Simulation summary

non-crystalline HfSiO$_{4}$, one Kr atom, at one cell's bottleneck, in a ring of 2 Hf, 5 Si and 7 O atoms, centred 2.26 Å from the nearest atom of the undisturbed glass, closest contact Kr to O 2.74 Å, at the transition state; r2SCAN+rVV10 (remark: a learned potential made the glass); net atomic charge on Kr (Bader): 0.02 e; max. glass-atom displacement: 0.49 Å; glass strain energy: 0.79 eV
fluorosilicate glass (SiOF) with 7 atomic percent fluorine (model composition Si$_{36}$F$_{8}$O$_{68}$), one Kr atom, at one cell's bottleneck, in a ring of 11 Si and 11 O atoms, centred 1.65 Å from the nearest atom of the undisturbed glass, closest contact Kr to F 2.71 Å, at the transition state; r2SCAN+rVV10 (remark: the glass is a bond-switching model); net atomic charge on Kr (Bader): 0.03 e; max. glass-atom displacement: 1.09 Å; glass strain energy: 0.75 eV
amorphous SiO2 of low density, one Kr atom, at one cell's lowest site, centred 3.35 Å from the nearest atom of the undisturbed glass, closest contact Kr to O 3.38 Å, at rest; r2SCAN+rVV10 (remark: the glass is a bond-switching model); net atomic charge on Kr (Bader): 0.01 e; max. glass-atom displacement: 0.03 Å; glass strain energy: 0.00 eV
OSG (SiCOH) with one methyl group per three Si atoms (modeled as Si$_{30}$C$_{10}$O$_{55}$H$_{30}$), one Kr atom, at one cell's bottleneck, centred 1.52 Å from the nearest atom of the undisturbed glass, closest contact Kr to H 2.78 Å, at the transition state; r2SCAN+rVV10 (remark: the glass is a bond-switching model); net atomic charge on Kr (Bader): 0.00 e; max. glass-atom displacement: 1.50 Å; glass strain energy: 0.21 eV